When substitutional lithium on the zinc site paired with substitutional nitrogen on the oxygen site in monoclinic InGaZnO4 (P2/m) (Ga and Zn ordered in rows, charge +1, spin 1/2, on the O site with 2 Ga and 2 Zn at a mean 2.03 Å, about C1 symmetry, nucleus: Ga with 3 O at 1.82 to 1.84 Å and 1 N at 1.90 Å, 1.9 Å from the atom with the most spin) is calculated with PBEsol on HSE06 geometries (remark: this charge is never the stable one), the quadrupole coupling eQVzz/h of ⁶⁹Ga is 11.7 MHz and the net spin on the atom (in its Voronoi cell) is 0.003 electrons.
When Sb on N's site in wurtzite GaN (P63mc) (charge +1, spin 1/2, about C1 symmetry, nucleus: Ga with 4 N at 1.92 to 1.96 Å, 5.01 Å from the atom with the most spin) is calculated with r2SCAN on HSE06 geometries, the quadrupole coupling eQVzz/h of ⁶⁹Ga is -11.4 MHz and the net spin on the atom (in its Voronoi cell) is 0.007 electrons.
When a vacancy of Ga in beta-Ga2O3 (C2/m) (charge -2, spin 1/2, on the Ga site with 4 O at a mean 1.84 Å, about Cs symmetry, nucleus: Ga with 6 O at 1.92 to 2.05 Å, part of the defect, 3.64 Å from the atom with the most spin) is calculated with PBEsol on HSE06 geometries (remark: the state is in doubt), the quadrupole coupling eQVzz/h of ⁶⁹Ga is 15.4 MHz and the net spin on the atom (in its Voronoi cell) is -0.001 electrons.